1. reaction Ru(C2H5)Cp(CO)* → Ru(C2H5)(Cp)* + CO* on Ru(0001): harmonic transition-state theory on rev-vdW-DF2 (remark: this method missed its lab check on barriers) log10 k_fwd (s⁻¹) at 200 °C 11.7, log10 k_fwd (s⁻¹) at 300 °C 12.0, log10 k_fwd (s⁻¹) at 400 °C 12.3, log₁₀(k_−1/s⁻¹), reverse step, per site with θ = 1 for each reacting adsorbate, T = 300 °C 9.3